Simulation summary

When the reaction GeH3C4H9(g) → GeH2C4H9* + H* (dissociative adsorption) at two bonded surface atoms (bare Si and bare Si) on H-covered Si(110) surface, apart from the reacting sites (1.25 nm² surface cell) is calculated with HSE06-D3(BJ)//r2SCAN+rVV10 with a ωB97M-V cluster correction (remark: r2SCAN+rVV10 missed its lab check on barriers; other bonds change too; the product isn't quite the equation's), the reverse barrier is 1.37 eV.

When the reaction O-Sn(NMe2)3* → O-Sn(NMe2)(NMeCH2)* + HNMe2 (hydrogen transfer between ligands; following O-H* + Sn(NMe2)4 → O-Sn(NMe2)3* + HNMe2; the grafted Sn is bonded to one O of the surface) on hydroxylated α-cristobalite SiO2(101) with 4.9 single silanols per nm² (1.63 nm² surface cell) is calculated with HSE06-D3(BJ)//r2SCAN+rVV10 (remark: not checked against measurements; a lower path may exist; other bonds change too), the reverse barrier (from the adsorbed products) is 2.24 eV.